crystal	space group	system	theory	remark	Zr-91 spin-dipolar hyperfine constant A_dip (A∥ = A_iso + 2A_dip) [MHz]
monoclinic ZrO2	-	Si–La defect pair (Si_Zr–La_Zr), charge 0, spin 1/2, about C1 symmetry, nucleus: Zr with 7 O at 2.08 to 2.27 Å, 2.27 Å from the atom with the most spin	r²SCAN on HSE06 geometries	a lower, rearranged state exists; the isotropic part lacks core polarization; in a test radical the isotropic part was over 25% off the all-electron value	-0.37
HfZrO4	Pc	Ta on Hf's site next to Y on Zr's site, polar orthorhombic phase, Hf and Zr in alternate (001) planes, charge -1, spin 1/2, about C1 symmetry, nucleus: Zr with 7 O at 2.05 to 2.25 Å, 3.46 Å from the atom with the most spin	DFT-HSE06	hardly checked against measurements for such a metal; the isotropic part lacks core polarization	-0.40